DFT results

rev-vdW-DF2 run on CH2CHCHCO adsorbate on Rh(111) finished: nearest surface Rh distance from adsorbate C = 2.04 Å, nearest surface Rh distance from adsorbate O = 2.09 Å, maximum C-H bond length within the adsorbate = 1.10 Å, longest C–C bond in the adsorbed species = 1.46 Å, internal C-O bond length of the adsorbate = 1.29 Å